DFT results

missing O atom with H added, near the boundary of amorphous ZrO₂ on amorphous Al₂O₃, 0.1 Å into the amorphous Al2O3 from interface 1 by HSE06 (remark: one site in one model; not checked against measurements) → H binding energy at fixed charge state q = +1 (free-atom reference, positive = bound) 3.56 eV, H binding energy at fixed charge state q = 0 (free-atom reference, positive = bound) 2.48 eV